Simulation summary

- Pb₄Br₄I₃Cl (Cm): HSE06 (remark: doubtful: it includes the strain energy of another functional's geometry) excess enthalpy over a mechanical mixture of P21/m PbBrI and P21/m PbBrCl 7.983 meV/atom